Computed values

Formula, System, Method, Enthalpy of formation [eV/atom]
Sb2SSe2, sheet, PET-OMAD-S+D3(BJ) (machine-learned potential), -0.19